DFT results

## aqueous [GeF4-F]⁻, bond at the dash intact, prior to any attack
ωB97M-V/SMD//B3LYP-D4 results
WBI of the Ge–F bond to the leaving group: 0.61
charge of the central Ge in Knizia's intrinsic atomic orbital scheme: 1.98 e
leaving F atom charge (IAO): -0.58 e
highest occupied MO energy: -12.819 eV
lowest unoccupied molecular orbital (LUMO) energy (state may be diffuse): 0.613 eV

## intermediate in the aqueous cleavage of the Ge-F bond of [GeF4-F]⁻ by OH⁻, 3 further explicit waters, etchant at 1 mol/L, associative path; at this point: adduct
ωB97M-V/SMD//B3LYP-D4 results
remark: continuum solvation is poor at so high a charge
WBI of the Ge–F bond to the leaving group: 0.47
charge of the central Ge in Knizia's intrinsic atomic orbital scheme: 1.85 e
leaving F atom charge (IAO): -0.62 e
Wiberg bond index of the newly formed Ge–O bond: 0.60